ωB97M-V//PBE0-D3(BJ) predicts that the gas-phase reaction CH3CHNC(CH3)NC(CH2)CH3 → CH3CHNC(CH3)NH + CH2CCH2 (remark: not checked against measurements) has a molar reaction enthalpy at 298 K of 133.9 kJ mol⁻¹. RPBE predicts that C at the Mo(110)/TiN(111) coincidence interface with Ti-terminated TiN (areal solute density 1/0.98 nm⁻², commensurate 14:13 surface cells, θ = 0.8°, ε(TiN) = 0.2%, -2.7%) (remark: not checked against measurements; an idealized interface, with no sites tried inside the TiN) has an impurity segregation energy at the preferred site with respect to an interstitial position in bulk Mo (negative = exothermic) of -2.07 eV. ωB97X-D3(BJ) gives gaseous ScF (name: scandium monofluoride) a d(Sc–F) of 1.814 angstrom. r2SCAN+rVV10 predicts that the reaction O-H* + Hf(NMe2)4 → O-Hf(NMe2)3* + HNMe2 (Hf(NMe2)4 = tetrakis(dimethylamido)hafnium) at a full inhibitor layer of pivalic acid (bound by tBuCOOH + OH* → C5H9O2* + H2O; 2.8 per nm²) on amorphous SiO2 with 4.1 OH per nm² (1.45 nm² cell) (remark: not checked against measurements; one patch of a glass that a learned potential made; the slab has a lower form) has a ΔEr for forming the adsorbed products from the non-interacting reactants of -0.71 eV and a reaction energy to the fully separated products, referenced to the separated reactants of -1.31 eV.